We ran GGA-PBEsol on SrMgZnIn2 in I-4m2 and found that its elastic constant C33 is 64.98 GPa, its elastic constant C44 is 23.19 GPa, its Drude plasma energy (mean over directions) is 5.293 eV, its Drude plasma energy (in the basal plane) is 5.103 eV, its Drude plasma energy (along c) is 5.653 eV and its resistivity times mean free path, ρλ (mean over directions) is 13.94 10⁻¹⁶ Ω m².
When In7AsSb6 in R3m is calculated with GGA-PBEsol, the elastic constant C33 is 81.64 GPa, the elastic constant C44 is 18.72 GPa, the Poisson's ratio (Hill average) is 0.295, the Vickers hardness (empirical estimate) is 3.168 GPa, the longitudinal speed of sound in a polycrystal is 3.570 km/s and the transverse speed of sound in a polycrystal is 1.924 km/s.
When Zr4InGeN2 in P-6m2 is calculated with GGA-PBEsol, the elastic constant C33 is 243.3 GPa, the elastic constant C44 is 102.8 GPa, the Poisson's ratio (Hill average) is 0.276, the longitudinal speed of sound in a polycrystal is 5.967 km/s, the transverse speed of sound in a polycrystal is 3.320 km/s and the elastic Debye temperature is 434.5 K.
We ran HSE06 hybrid DFT on MgYAlPb2 in P3m1 and found that its elastic constant C33 is 91.64 GPa, its elastic constant C44 is 30.35 GPa, its Poisson's ratio (Hill average) is 0.273, its longitudinal speed of sound in a polycrystal is 3.639 km/s, its transverse speed of sound in a polycrystal is 2.032 km/s and its elastic Debye temperature is 224.1 K.
When MoPdGe in P-62m is calculated with GGA-PBEsol, the elastic constant C33 is 266.6 GPa, the elastic constant C44 is 100.5 GPa, the Poisson's ratio (Hill average) is 0.339, the longitudinal speed of sound in a polycrystal is 5.597 km/s, the transverse speed of sound in a polycrystal is 2.760 km/s and the elastic Debye temperature is 375.1 K.
We ran GGA-PBEsol on Sc2CuGa3 in P3m1 and found that its elastic constant C33 is 147.8 GPa, its elastic constant C44 is 80.27 GPa, its Poisson's ratio (Hill average) is 0.212, its longitudinal speed of sound in a polycrystal is 5.586 km/s, its transverse speed of sound in a polycrystal is 3.377 km/s and its elastic Debye temperature is 434.2 K.
When Hf4ZnSnC2 in P-6m2 is calculated with GGA-PBEsol, the elastic constant C33 is 240.7 GPa, the elastic constant C44 is 72.84 GPa, the Poisson's ratio (Hill average) is 0.244, the longitudinal speed of sound in a polycrystal is 4.690 km/s, the transverse speed of sound in a polycrystal is 2.730 km/s and the elastic Debye temperature is 354.3 K.
We ran HSE06 hybrid DFT on Hf2Nb2Al3 in P6/mmm and found that its elastic constant C33 is 226.4 GPa, its elastic constant C44 is 75.59 GPa, its Poisson's ratio (Hill average) is 0.239, its longitudinal speed of sound in a polycrystal is 5.580 km/s, its transverse speed of sound in a polycrystal is 3.267 km/s and its elastic Debye temperature is 412.5 K.